First-principles data

## InGaZnO<sub>4</sub> in the amorphous phase, O atom (bonded to 2 In, 1 Ga and 1 Zn; 3.32 Å from the defect) at an O vacancy holding one H (charge -1; as H on metal; the missing O was bonded to 1 In, 1 Ga and 1 Zn; nearest metals In at 1.5 Å, Ga at 1.6 Å, Ga at 2.6 Å, Ga at 3.5 Å and Ga at 3.6 Å)
LAK on r²SCAN geometries results
remark: such values missed their lab check; a learned potential made the glass; the structure isn't a minimum in HSE06; metals trap two of the electrons, and in HSE06 such forms are almost never as stable as charge +1
¹⁷O QCC (C_Q): 1.10 MHz

## indium gallium oxide (amorphous, 3 In per 1 Ga), O atom (of a hydroxyl; neighbours In at 2.15 Å (which has 5 O), In at 2.19 Å (5 O); H at 0.982 Å; 0.98 Å from the defect) at interstitial H (charge -1; as a hydroxyl; nearest metals In at 2.7 Å, In at 2.7 Å, In at 2.7 Å, Ga at 2.8 Å and In at 3.2 Å)
r2SCAN results
remark: such values missed their lab check; a learned potential made the glass; metals trap two of the electrons, and in HSE06 such forms are almost never as stable as charge +1; includes a lasting rearrangement of the glass
¹⁷O QCC (C_Q): -5.77 MHz
η<sub>Q</sub>: 0.27

## amorphous 1:3:2 indium-gallium-zinc oxide, O atom (bonded to 2 In and 1 Ga at 1.88 to 2.18 Å), quenched sample no. 3, free of defects
r²SCAN with semicore states results
remark: such values missed their lab check; a learned potential made the glass
¹⁷O QCC (C_Q): 4.67 MHz

## Ga<sub>2</sub>O<sub>3</sub> in the amorphous phase, O atom (bonded to 3 Ga at 1.83 to 2.01 Å), quenched sample no. 3, free of defects
HSE06 on r²SCAN geometries results
remark: such values missed their lab check; a learned potential made the glass
¹⁷O QCC (C_Q): 6.10 MHz

## amorphous In-Ga-Zn oxide (In:Ga:Zn = 2:1:2), O atom (bonded to 1 In, 1 Ga and 1 Zn; 3.72 Å from the defect) at interstitial H (charge +1; as a hydroxyl; nearest metals In at 2.5 Å, Zn at 2.7 Å, In at 2.8 Å, Ga at 2.9 Å and In at 3.1 Å)
HSE06 on r²SCAN geometries results
remark: such values missed their lab check; a learned potential made the glass
¹⁷O QCC (C_Q): 4.40 MHz

## amorphous 3:1:2 indium-gallium-zinc oxide, O atom (bonded to 3 In and 1 Zn; 3.74 Å from the defect) at an O vacancy holding one H (charge -1; as H on metal; the missing O was bonded to 4 In; nearest metals In at 1.9 Å, In at 2.0 Å, In at 2.3 Å, In at 2.3 Å and Ga at 3.5 Å)
HSE06 on r²SCAN geometries results
remark: such values missed their lab check; a learned potential made the glass; metals trap two of the electrons, and in HSE06 such forms are almost never as stable as charge +1
¹⁷O QCC (C_Q): -1.69 MHz

## amorphous 3:1:1 indium-gallium-zinc oxide, O atom (bonded to 1 In and 2 Ga; 3.64 Å from the defect) at interstitial H (charge +1; as a hydroxyl; nearest metals In at 2.6 Å, Zn at 2.7 Å, In at 2.7 Å, Ga at 2.7 Å and In at 2.8 Å)
HSE06 on r²SCAN geometries results
remark: such values missed their lab check; a learned potential made the glass
¹⁷O QCC (C_Q): 6.34 MHz

## amorphous 2:1:1 indium-gallium-zinc oxide, O atom (bonded to 2 In and 1 Zn; 3.42 Å from the defect) at interstitial H (charge -1; as a hydroxyl; nearest metals Zn at 2.4 Å, Ga at 2.9 Å, In at 2.9 Å, In at 2.9 Å and In at 3.0 Å)
r2SCAN results
remark: such values missed their lab check; a learned potential made the glass; it may ionize in a larger cell; metals trap two of the electrons, and in HSE06 such forms are almost never as stable as charge +1
¹⁷O QCC (C_Q): 2.33 MHz
η<sub>Q</sub>: 0.71

## amorphous In-Ga-Zn oxide (In:Ga:Zn = 2:3:1), O atom (bonded to 1 In and 2 Ga; 3.16 Å from the defect) at an O vacancy (charge 0; the missing O was bonded to 2 In, 1 Ga and 1 Zn; nearest metals Ga at 1.6 Å, In at 1.7 Å, Zn at 2.1 Å, In at 2.5 Å and In at 3.5 Å)
LAK on r²SCAN geometries results
remark: such values missed their lab check; a learned potential made the glass
¹⁷O QCC (C_Q): 4.41 MHz

## indium gallium oxide (amorphous, 1 In per 1 Ga), O atom (bonded to 1 In and 2 Ga; 2.71 Å from the defect) at an O vacancy (charge +2; the missing O was bonded to 2 In and 1 Ga; nearest metals In at 2.1 Å, Ga at 2.5 Å, In at 2.6 Å, In at 3.2 Å and In at 3.3 Å)
HSE06 on r²SCAN geometries results
remark: such values missed their lab check; a learned potential made the glass; includes a lasting rearrangement of the glass
¹⁷O QCC (C_Q): 5.19 MHz

## amorphous 4:2:3 indium-gallium-zinc oxide, O atom (neighbours Ga at 1.82 Å (which has 4 O), Ga at 1.85 Å (4 O), In at 2.07 Å (5 O); 2.33 Å from the defect) at an O vacancy (charge +2; the missing O was bonded to 2 In, 1 Ga and 1 Zn; nearest metals Ga at 2.0 Å, In at 2.1 Å, In at 2.5 Å, Zn at 2.6 Å and Zn at 3.2 Å)
LAK on r²SCAN geometries results
remark: such values missed their lab check; a learned potential made the glass
¹⁷O QCC (C_Q): 4.25 MHz
η<sub>Q</sub>: 0.65

## amorphous In-Ga-Zn oxide (In:Ga:Zn = 4:1:1), O atom (bonded to 2 In and 1 Zn at 1.92 to 2.04 Å), defect-free, quenched sample 2
r²SCAN with semicore states results
remark: such values missed their lab check; a learned potential made the glass
¹⁷O QCC (C_Q): 4.86 MHz

## In<sub>2</sub>O<sub>3</sub> in the amorphous phase, O atom (bonded to 4 In; 3.31 Å from the defect) at an O vacancy (charge 0; the missing O was bonded to 4 In; nearest metals In at 1.8 Å, In at 2.0 Å, In at 2.6 Å, In at 3.0 Å and In at 3.7 Å)
LAK on r²SCAN geometries results
remark: such values missed their lab check; a learned potential made the glass; it may ionize in a larger cell
¹⁷O QCC (C_Q): -2.84 MHz

## gallium zinc oxide (amorphous, 1 Ga per 5 Zn), O atom (bonded to 1 Ga and 3 Zn at 1.83 to 2.10 Å), quenched sample no. 2, free of defects
LAK on r²SCAN geometries results
remark: such values missed their lab check; a learned potential made the glass
¹⁷O QCC (C_Q): -2.31 MHz